First-principles data

- C54 RuAl2: HSE06+SOC intrinsic σ/τ at 300 K 3.1e-05 ×10¹⁸ per Ω m s, intrinsic σ/τ at 600 K 0.026 ×10¹⁸ per Ω m s, intrinsic σ/τ at 900 K 0.31 ×10¹⁸ per Ω m s
- monoclinic AsSe2 (C2/m, No. 12): r2SCAN+SOC (remark: The undoped crystal's own electrons and holes change the coefficient by 10 μV/K or more up to 10¹⁹ per cm³ at 900 K, and the second set's often at heavier doping and lower temperature too. Those values hang on the gap, and on giving electrons and holes the same relaxation time. r2SCAN usually makes a gap too narrow. HSE06 gives these bands a gap of 1.06 eV) intrinsic σ/τ along the most conductive axis at 600 K 0.020 ×10¹⁸ per Ω m s, intrinsic σ/τ along the most conductive axis at 900 K 0.37 ×10¹⁸ per Ω m s, second-largest eigenvalue of the σ/τ tensor at zero doping and 600 K 0.012 ×10¹⁸ per Ω m s, second-largest eigenvalue of the σ/τ tensor at zero doping and 900 K 0.23 ×10¹⁸ per Ω m s, smallest principal value of intrinsic σ/τ at 600 K 0.0021 ×10¹⁸ per Ω m s, smallest principal value of intrinsic σ/τ at 900 K 0.042 ×10¹⁸ per Ω m s
- orthorhombic Sr2CaAsN (Imma, No. 74): r2SCAN+SOC (remark: The undoped crystal's own electrons and holes change the coefficient by 10 μV/K or more up to 10¹⁸ per cm³ at 900 K, and the second set's often at heavier doping and lower temperature too. Those values hang on the gap, and on giving electrons and holes the same relaxation time. r2SCAN usually makes a gap too narrow. HSE06 gives these bands a gap of 1.09 eV) σ_aa/τ at zero doping and T = 600 K 0.0034 ×10¹⁸ per Ω m s, σ_aa/τ at zero doping and T = 900 K 0.066 ×10¹⁸ per Ω m s, σ_b/τ (undoped, 600 K) 0.0013 ×10¹⁸ per Ω m s, σ_b/τ (undoped, 900 K) 0.028 ×10¹⁸ per Ω m s, undoped conductivity σ along lattice vector c divided by scattering time τ at 600 K 0.0023 ×10¹⁸ per Ω m s, undoped conductivity σ along lattice vector c divided by scattering time τ at 900 K 0.050 ×10¹⁸ per Ω m s
- monoclinic In2AlAsSe3 (Cm, No. 8): r2SCAN+SOC (remark: The undoped crystal's own electrons and holes change the coefficient by 10 μV/K or more up to 10¹⁸ per cm³ at 900 K, and the second set's often at heavier doping and lower temperature too. Those values hang on the gap, and on giving electrons and holes the same relaxation time. r2SCAN usually makes a gap too narrow. HSE06 gives these bands a gap of 1.36 eV) intrinsic σ/τ along the most conductive axis at 600 K 0.0012 ×10¹⁸ per Ω m s, intrinsic σ/τ along the most conductive axis at 900 K 0.038 ×10¹⁸ per Ω m s, second-largest eigenvalue of the σ/τ tensor at zero doping and 600 K 0.00085 ×10¹⁸ per Ω m s, second-largest eigenvalue of the σ/τ tensor at zero doping and 900 K 0.028 ×10¹⁸ per Ω m s, smallest principal value of intrinsic σ/τ at 600 K 0.00051 ×10¹⁸ per Ω m s, smallest principal value of intrinsic σ/τ at 900 K 0.016 ×10¹⁸ per Ω m s